Computed values

Ca₃SnSe₄ (space group #47), start: r²SCAN | GW (G₀W₀@r2SCAN) | calculated band gap E_g 1.91 eV
TiTaC₂ (10-14) surface (space group #166) | RPBE | ΔE_N (RPBE) 0.47 eV
KLiO (space group #139) | r2SCAN+rVV10 | magnetic moment 0.00 μ_B/atom
K₂Sn(SO₄)₂ (space group #166) | r²SCAN | self-trapped electron level depth 2.63 eV | electron self-trapping energy 1.26 eV
Al₃BN₄ (space group #8) | HSE | calculated band gap E_g 5.29 eV
Hf₃SiO₈ (space group #5), spin polarization neglected | r2SCAN+rVV10 | ΔE_f -3.64 eV/atom
Zr₂TcRu (110) surface (space group #225) | the study of adsorption in HSE06+D4 (starting from r2SCAN's structures) | H adsorption energy (HSE06+D4) -1.41 eV
NaAg₂SbS₄ (space group #154) | r²SCAN | r2SCAN high-frequency relative permittivity 5.90